## Nb20Cs4S41 (R3m)
r2SCAN+rVV10 results
exfoliation energy per unit area: 23.5 meV/Å^2